DFT results

compound; method; remark; Schottky barrier height for electrons [eV]; Schottky barrier height for holes [eV]
gold(100) [Fm-3m]/Rb2PtS2(011) [Immm] interface; r²SCAN+rVV10 with HSE06 band edges; this method failed a lab check: a barrier's change between two metals on one substrate; 1.54; 0.872